Computed values

Compound  Space group  Functional  Net moment [μB/atom]
Cs2Pt3USe6  Fmmm, orthorhombic  r2SCAN+rVV10  0.17